At the LAK with a full core hole on r²SCAN geometries level, an O atom (neighbours Ga at 1.85 Å (which has 4 O), Ga at 1.87 Å (5 O), Ga at 1.90 Å (5 O)) in amorphous Ga2O3 (defect-free, quenched sample 4, 1 eV broadening, energy scale calibrated to ZnO's measured peak) (remark: such values missed their lab check; a learned potential made the glass) shows an oxygen K-edge XAS onset (0.25 Mb cross-section threshold) of 532.85 eV, a center of gravity of the O K-edge absorption from 528 to 548 eV of 539.34 eV, an O K-edge NEXAFS peak position (1st of 3) of 534.3 eV, an energy position of oxygen K-edge XANES peak 2 of 3 of 539.0 eV and an oxygen K-edge NEXAFS peak position (3rd peak out of 3) of 541.6 eV.